Calculated properties

At the r²SCAN level, Be5CN2 in R-3m shows a G of 65 GPa and a modulus of elasticity of 176 GPa. At the r2SCAN+U level, Ba3Ti4O9 in C2 shows a G of 61 GPa and a modulus of elasticity of 158 GPa. According to r2SCAN+rVV10, Ba6Si2OS in P21/c has a G of 17 GPa and a modulus of elasticity of 43 GPa. At the r2SCAN+U level, MnFe6In3GaTiO18 in P312 shows a G of 68 GPa and a modulus of elasticity of 181 GPa. As measured, NiSi (Pnma) has a Young's modulus of 132 GPa (average in polycrystalline thin film). At the r²SCAN level, nickel monosilicide in C2/m shows a G of 94 GPa and a modulus of elasticity of 243 GPa. Experiment gives SrCO3 (strontianite (aragonite type), Pnma) a shear modulus of 32 GPa (single crystal, 298 K, aggregate from single-crystal stiffnesses, Brillouin spectroscopy). At the r²SCAN level, SrCO3 in P63/mmc shows a G of 12 GPa and a modulus of elasticity of 33 GPa. According to r2SCAN+rVV10, luzonite-type InGa3As4 has a G of 41 GPa and a modulus of elasticity of 103 GPa. According to GGA-PBEsol, Co2FeAl in Fm-3m has a G of 110 GPa and a modulus of elasticity of 281 GPa.